Computed values

TPSS predicts that orthorhombic lead cadmium sulfide PbCd₂S₃ (Imm2) has a calculated energy gap of 2.00 eV.

r2SCAN predicts that monoclinic Cd₂MnI₅Cl (Cm) (uniaxial [100] strain of -1.5%) has a highest spin magnetic moment among all atomic sites of 4.516 μB.